| crystal | symmetry | case | theory | remark | result |
|---|---|---|---|---|---|
| RaAs2O6 | P-31m, trigonal | (10-11) facet, 10.4 Å film | rMS-RPBEl | - | electron affinity 2.93 eV |
| CdHg4Se2Te3 | R3m, rhombohedral | - | Stillinger-Weber (force field) | without LO-TO splitting | top optical phonon 206 cm-1 |